Calculated properties

HSE06 on r2SCAN geometries gives slip by 1/2[1-10] on (111) in SiC [F-43m] (in the shuffle set, with 10×10²⁰ free electrons per cm³) (remark: not checked against measurements) an unstable stacking-fault energy, relaxed only along the normal of 4154 mJ/m².